Calculated properties

gaseous InHBr2, name: dibromohydridoindium by binary-encounter-Bethe (BEB) theory on Hartree-Fock orbitals with an ωB97M-V threshold (remark: not checked against measurements) -> peak total electron-impact ionization cross section 12.2 Å², electron energy at the peak of the ionization cross section 64 eV
gaseous Ru(allyl)Br(CO)3, name: (allyl)bromotricarbonylruthenium by binary-encounter-Bethe (BEB) theory on Hartree-Fock orbitals with an ωB97M-V threshold (remark: not checked against measurements; Hartree-Fock's electronic state may differ from DFT's) -> peak total electron-impact ionization cross section 23.0 Å², electron energy at the peak of the ionization cross section 80 eV
gaseous AlH2(OtBu), name: (tert-butoxo)dihydridoaluminium by binary-encounter-Bethe (BEB) theory on Hartree-Fock orbitals with an ωB97M-V threshold (remark: not checked against measurements) -> peak total electron-impact ionization cross section 15.3 Å², electron energy at the peak of the ionization cross section 75 eV
gaseous Hf(MeCp)2Me, name: methylbis(methylcyclopentadienyl)hafnium by binary-encounter-Bethe (BEB) theory on Hartree-Fock orbitals with an ωB97M-V threshold (remark: not checked against measurements; Hartree-Fock's electronic state may differ from DFT's) -> peak total electron-impact ionization cross section 35.0 Å², electron energy at the peak of the ionization cross section 71 eV